DFT results

With PBEsol ΔSCF on r2SCAN+rVV10 geometries, we obtain for an F atom (bonded to Mo; accepting an H bond from O) of intact adsorbed MoF6 on hydroxylated m-HfO₂(1̄11) with 2.3 terminal OH, 2.3 bridging OH and 2.3 H₂O per nm² (surface concentration Γ = 0.76 nm⁻²) (remark: its lab check passed, but had no case like this; a bond of the surface opens; less sure, as electrons probably drifted into a level that the hole pulls down) an E_B(F 1s) (adsorbate-free surface E_vac = 0, calibrated to one experimental line) of 690.10 eV.
Calculations on a surface F atom (bonded to Si, and to Hf of the adsorbate; level with the adsorbate-free surface's top heavy atom) beside intact adsorbed HfBr4 on β-Si₃N₄(0001) carrying 6.0 F nm⁻² and 6.0 NH nm⁻² (surface concentration Γ = 0.67 nm⁻²) with PBEsol ΔSCF on r2SCAN+rVV10 geometries (remark: its lab check passed, but had no case like this) yield an E_B(F 1s) (adsorbate-free surface E_vac = 0, calibrated to one experimental line) of 692.16 eV.